DFT results

| Crystal | Space group | Case | Functional | Remark | Result |
|---|---|---|---|---|---|
| Ra3AsAt3 | Pmmm, no. 47 | - | DFT (r2SCAN) | - | formation enthalpy -1.6 eV per atom |
| RbCaAs | P4/nmm, no. 129 | start: HSE06 | derived from G0W0@HSE06 | - | one-shot GW bandgap correction ΔEg on top of HSE06 0.61 eV |
| Cs4Ni3PdCl12 | Im-3m, no. 229 | - | r2SCAN+U+rVV10 | - | crystal density 4.25 g cm⁻³; signed distance to the hull of all other phases (positive above) 67 meV atom⁻¹ |
| TaTcO4Cl4 | Cmm2, no. 35 | - | r2SCAN+rVV10 | - | exfoliation energy (E_exf) 11.7 meV Å⁻² |
| SrAg2SiS4 | I222, no. 23 | - | DFT (r2SCAN) | - | mean atomic volume 22 Å3/atom |
| In(OH)3·H2O | Pc, no. 7 | - | r2SCAN+rVV10 | - | crystal density 3.95 g cm⁻³; signed distance to the hull of all other phases (positive above) 26 meV atom⁻¹; E_coh 3.85 eV per atom |
| FeAlCl6 | R3, no. 146 | - | r2SCAN+rVV10 | - | formation enthalpy -1.5 eV per atom |
| LiVF3 | Pnc2 | - | r2SCAN+rVV10 | - | formation enthalpy -3.1 eV per atom |
| LiCr3O8 | C2/m, no. 12 | - | r2SCAN+U | - | crystal density 3.44 g cm⁻³; signed distance to the hull of all other phases (positive above) -14 meV atom⁻¹ |
| LiReO4 | F-43m, no. 216 | - | r2SCAN+U | - | net magnetization 0.0 μB/atom |
| BaUSb2N | P4/nmm, no. 129 | - | DFT (r2SCAN) | the magnetic order is undecided | maximum on-site magnetic moment 1.42 μ_B; magnetic polarization J 0.11 T; absolute value of the spin polarization at EF 63 %; energy gain of the FM state over the most stable alternative spin configuration 0.0 meV per magnetic atom |
| BaCdAsF | P4/nmm, no. 129 | - | r2SCAN+rVV10 | - | bulk modulus B0 53 GPa |